Q: What does r²SCAN give for ScTa2Fe9 (R-3m)?
A: The Drude plasma frequency is 2.89 eV, the rms electron group velocity at EF is 3.11 ×10⁵ m/s, the bulk resistivity × electron mean free path is 19.8 ×10⁻¹⁶ Ω m², the min. plasma freq. is 2.34 eV, the Drude plasma energy (maximum over directions) is 3.13 eV and the best-axis ρλ is 17.2 ×10⁻¹⁶ Ω m².

Task: estimate the r²SCAN result for SrRhPd2B (P4/mmm).
Answer: size of the B NMR quadrupolar coupling CQ 0.373 MHz and B NQR frequency ν_NQR (highest line) 0.186 MHz

Q: What does r²SCAN+rVV10 give for YPuBr₅ (P2₁/m)?
A: The average partial charge on yttrium by Bader partitioning is 1.97 e, the average partial charge on plutonium by Bader partitioning is 1.61 e and the average partial charge on bromine by Bader partitioning is -0.72 e.

Task: estimate the r²SCAN result for ThPa₂Fe (Cmcm).
Answer: spectral extent of optical hyperbolicity 0.00 eV and average interband contribution to Im(ε) in the 800–2500 nm range 77

Q: What does r²SCAN+rVV10 give for Sn(IO₃)₄ (P1̄)?
A: The principal EFG component Vzz at the Sn site is -5.68 ×10²¹ V/m² and the EFG asymmetry (Sn) is 0.35.

Task: estimate the r²SCAN result for Ba2AgZn4In3 (P-4m2).
Answer: interband ε2 at 3 eV 10 and interband ε2 at 5 eV 4.6

Q: What does r²SCAN give for MgCdZn₂S₄ (I4̄2m)?
A: The me* (∥ ab) is 0.22 m_e and the conduction-band effective mass along c is 0.23 m_e.

Q: What does r²SCAN give for Zr₃Sn₂ (P4/mbm)?
A: The L* value is 74, the CIELAB a* is 3, the CIELAB b* is 2 and the chroma (C*ab) is 4.

Q: What does r²SCAN give for Ba₂MgPd₃Sn₄ (P4̄m2)?
A: The PDOS(EF) of barium 5d orbitals per eV per atom of Ba is 0.52, the PDOS(EF) of palladium 4d orbitals per eV per atom of Pd is 0.27, the PDOS(EF) of tin 5s orbitals per eV per atom of Sn is 0.051 and the PDOS(EF) of tin 5p orbitals per eV per atom of Sn is 0.64.

Q: What does r²SCAN give for La₂TiP₂N₆ (R3̄m)?
A: The slope of Eg versus pressure is -1.2 meV/GPa, the theoretical band-gap deformation potential dE_g/d ln V is 0.22 eV, the theoretical hydrostatic deformation potential of the lowest direct gap (dE/d ln V) is -1.13 eV and the hydrostatic bulk modulus is 185 GPa.

Task: estimate the r²SCAN+rVV10 result for Cs2GeTe3 (C2/m).
Answer: principal EFG component Vzz at the Ge site -6.97 ×10²¹ V/m², EFG asymmetry (Ge) 0.75, size of the Ge NMR quadrupolar coupling CQ 33.0 MHz and Ge NQR frequency ν_NQR (highest line) 5.25 MHz

Q: What does r²SCAN give for Mg₈SnBi₂ (C2/m)?
A: The PDOS(EF) of tin 5s orbitals per eV per atom of Sn is 0.053, the PDOS(EF) of tin 5p orbitals per eV per atom of Sn is 0.43, the PDOS(EF) of bismuth 6s orbitals per eV per atom of Bi is 0.017 and the PDOS(EF) of bismuth 6p orbitals per eV per atom of Bi is 0.28.